## Cu replacing Mo at the (112)[1-10] STGB in C11b MoSi2, one impurity atom per 0.82 nm²
RPBE results
remark: not checked against measurements
Rice-Wang change in the work of separation per solute atom (negative if embrittling) (solute at its most stable site on either fracture surface): -1.97 eV

## polar orthorhombic (Pca21) HfO2 with Sn on 25% of the cation sites, stress-free, one quasi-random Hf24Sn8O64 cell
r2SCAN+rVV10 results
volume per cation site: 33.33 Å³
mean polar displacement of the anions from their fluorite sites: 0.249 Å

## ethylenediamine-assisted hydrolysis of the Si–N bond in the silicon nitride cluster model Si(OH)3-N(SiH3)2 in aqueous solution, 3 extra explicit H2O, [etchant] = 1 M, associative pathway
LC-ωPBE-D3(BJ)/SMD//B3LYP-D4 results
remark: this method missed its lab check; the change with temperature is unreliable; ωB97M-V's Si-N barriers are far below those from measured etch rates
log10 of the Eyring rate per bond in s⁻¹ (80 °C, 1 mol/L of etchant): 2.2

## amorphous InGaZnO4 with a low mass density of 4.75 g cm⁻³, O atom (neighbours Zn at 1.94 Å (which has 4 O), In at 2.04 Å (5 O), In at 2.20 Å (3 O); 3.68 Å from the defect) at an O vacancy holding one H (charge -1; as H on metal; the missing O was bonded to 2 In and 1 Ga; nearest metals Ga at 1.7 Å, In at 1.9 Å, Ga at 3.3 Å, Zn at 3.6 Å and In at 3.7 Å)
r2SCAN results
remark: such values missed their lab check; a learned potential made the glass; it may ionize in a larger cell; metals trap two of the electrons, and in HSE06 such forms are almost never as stable as charge +1; the sign means little, as η is near 1
quadrupole coupling C_Q of ¹⁷O: -5.64 MHz
field-gradient asymmetry η: 0.99

## amorphous HfO2 with 6.7 OH per nm², surface O atom (bonded to Hf, and to Zr of the adsorbate; accepting an H bond from O; 1.3 Å below the adsorbate-free surface's top heavy atom) beside intact adsorbed ZrCl4, coverage 0.84 per nm²
r2SCAN ΔSCF on r2SCAN+rVV10 geometries results
remark: its lab check passed, but had no case like this; one small patch, and a learned potential made the glass; a bond of the surface opens
core-level O 1s binding energy (from the vacuum level of the adsorbate-free surface, calibrated to one measured line): 534.71 eV
core-level O 1s binding-energy shift (relative to the substrate's own line): 0.36 eV
initial-state part of the O 1s shift (relative to the substrate's own line): 0.38 eV
final-state (screening) part of the O 1s shift (relative to the substrate's own line): -0.02 eV

## Mo(C6H6)2 adsorbed on bare α-MoO3(010), coverage 0.77 per nm², reacted: split into MoC6H6 (on O) and C6H6 (unbound), 6 Mo-C bonds opened
rev-vdW-DF2//r2SCAN+rVV10 results
remark: not checked against measurements; electrons probably enter the slab's conduction band, so it's sensitive to the cell and method; other products may be lower
reactive adsorption energy from the gas (negative if exothermic): -2.43 eV

## yuanjiangite (SnAu), no grain boundaries, completely diffuse surface scattering, orientation average
r2SCAN + a Boltzmann size-effect model results
remark: not checked against measurements; its bulk resistivity comes from a calculation that missed its lab check
thin-film resistivity at 295 K (5 nm thick): 22.4 μΩ cm
thin-film resistivity at 295 K (10 nm thick): 17.2 μΩ cm
thin-film resistivity at 295 K (20 nm thick): 14.4 μΩ cm
thin-film resistivity at 295 K (50 nm thick): 12.8 μΩ cm

## NH3 on W(110) precovered with 0.5 ML O in threefold hollow sites, (2×1) cell, intact molecule, surface coverage 0.88 nm^-2
rev-vdW-DF2 results
shortest bond from adsorbate N to surface W: 2.30 Å

## BCC Ta asymmetric tilt GB (Σ3, GB planes (110)/(114), tilt axis [1-10])
r2SCAN results
remark: not checked against measurements; may depend on the cell's size
work of separation to the crystal's plain, relaxed faces: 4.39 J/m²

## corundum (alumina), rhodium in an interstitial position, net magnetization 1 μB (q = 0), 0 μB (q = -1)
HISS results
remark: such values missed their lab check
relaxation energy (charge 0, from the geometry of charge -1): 2.18 eV
relaxation energy (charge -1, from the geometry of charge 0): 1.94 eV

## molybdenite (molybdenum disulfide) in P63/mmc, nickel substituting for molybdenum
r2SCAN+rVV10 with HSE06 band edges results
remark: a lower state may be missing; this method missed its lab check on levels
zero phonon line (electron capture at charge 0): 0.87 eV
relaxation energy (electron capture at charge 0): 0.06 eV
emission width at 300 K (electron capture at charge 0): 0.13 eV

## SiClI* → SiI* + Cl* step on the Si-terminated IrSi(011) slab (axes b < a < c)
harmonic transition-state theory on rev-vdW-DF2 results
remark: this method missed its lab check on barriers
log10 of the forward rate constant in s⁻¹ (200 °C): 7.9
log10 of the forward rate constant in s⁻¹ (300 °C): 8.7
log10 of the forward rate constant in s⁻¹ (400 °C): 9.3

## Σ75 (7-51)[11-2] symmetric tilt grain boundary in CsCl-type RhAl
PBEsol + Landauer transport results
remark: the same calculation in r2SCAN missed its lab check on pure metals' clean boundaries
specific resistance: 2.80 fΩ m²
mean electron reflection probability: 54.7 %
Landauer conductance per area: 0.1956 ×10¹⁵ S/m²

## NH on NiAl(110) with mixed Al/Ni termination, periodic surface cell of 0.94 square nanometres
rev-vdW-DF2 results
remark: the surface itself rearranges; at best metastable in rev-vdW-DF2
work function (13.8 per nm²): 3.04 eV
mean Bader charge per adsorbate (13.8 per nm²): -1.34 e

## low-density SiO2 glass, reaction Si-O + H2O → Si-OH + H-O of one molecule with one Si-O bond, representative scissile bond of 1.63 Å, attacked Si center 4-fold coordinated by O, departing O 2-fold by Si with a bond angle of 136°
rev-vdW-DF2 on r2SCAN+rVV10 geometries results
remark: the same calculation in r2SCAN+rVV10 missed its lab check on reaction energies; the glass is a bond-switching model
reaction energy (from the free gas and the empty glass, negative if favourable): 0.39 eV

## the reaction CCHO* → CCO* + H* on Mo(111)
RPBE//rev-vdW-DF2 results
activation barrier from the adsorbed reactant: 0.59 eV

## one added water molecule (whole or as two hydroxyls) in amorphous In-Ga oxide (In:Ga = 2:1), at a site beside a void where it rests at charge 0 as two hydroxyls, with O bonded to Ga at 1.86 Å, In at 2.16 Å, and O bonded to Ga at 1.87 Å, In at 2.17 Å
HSE06 results
remark: a learned potential made the glass; not checked against measurements, and a related check on crystals missed; one site in one model
energy as two hydroxyls less that as the whole molecule: -0.75 eV

## Si dangling bond (backed by two Si and one O) with added OH near the interface of HfO2 on Si(001), 0.6 Å inside the Si from interface 2, where its bottom (001) surface meets HfO2
HSE06 results
remark: one site in one model; the site was built around H, so may be tight; a lower structure may be missing; not checked against measurements
binding energy (positive if bound) relative to a free OH radical (charge 0 before and after): 5.22 eV
binding energy (positive if bound) relative to a free OH radical (Fermi level at the VBM of Si): 4.90 eV
binding energy (positive if bound) relative to a free OH radical (Fermi level at mid-gap of Si): 5.22 eV
binding energy (positive if bound) relative to a free OH radical (Fermi level at the CBM of Si): 5.09 eV

## 2H-MoTe2 in P63/mmc, Ge on Te's site, with the pure elements as reservoirs
HSE06 results
remark: a lower state may be missing; not checked against measurements
formation energy with Fermi level at valence band top (charge -1): 2.49 eV

## anatase TiO2 in I41/amd, interstitial Co
DD-RSH-CAM results
remark: a lower state may be missing; a further charge may be stable; this method missed its lab check
highest stable charge: 5 e
lowest stable charge: 0.00 e

## gas-phase dissociative ionization e⁻ + RhCp(C2Me2) → RhCp + MeC≡CMe⁺ + 2 e⁻, C2Me2: 2-butyne
r2SCAN-D4//ωB97X-D3(BJ) results
remark: not checked against measurements
thermochemical threshold energy at 0 K: 11.87 eV

## β-gallium oxide in C2/m, hydrogen substituting for oxygen, three-coordinate oxygen site bonded to two tetrahedral gallium atoms, defect charge +1, 1 × 10²⁰ defects per cm³, scattering by free carriers excluded, orientationally averaged
r2SCAN + T-matrix and Boltzmann transport results
remark: this method missed its lab check on dopants that give free carriers; the defect's scattering is probably a little low
lattice thermal conductivity at 300 K (free paths limited by boundaries to 20 nm): 5.62 W/(m K)
lattice thermal conductivity at 300 K (free paths limited by boundaries to 100 nm): 9.09 W/(m K)
lattice thermal conductivity at 300 K (free paths limited by boundaries to 1000 nm): 13.9 W/(m K)

## AlF3* → AlF2* + F* step on the Al-terminated γ-TiAl(110) slab
optB88-vdW//rev-vdW-DF2 results
remark: this method puts whole depositions too far uphill
reaction energy (each species adsorbed separately): 0.52 eV

## Bi_5 on clean tetragonal W2N(001) (β-Mo2N structure), most stable three-dimensional or standing geometry
PBEsol results
remark: the surface is metastable, as it has a lower form
shortest Bi-Bi distance within the cluster: 2.99 Å
shortest distance to a surface N atom: 2.67 Å
net Bader charge on the cluster: -0.16 e
net Hirshfeld spin moment on the cluster: 0.0 μB
adhesion energy against the free cluster frozen in this shape (positive if bound): 9.18 eV